First-principles data

Q: What does HISS give for neutral Sr on the Ca site in Sr₂CaAu₂ (space group #127) (40-atom supercell)?
A: The density of states within about 0.4 eV of the Fermi level is 0.487 states/eV per atom.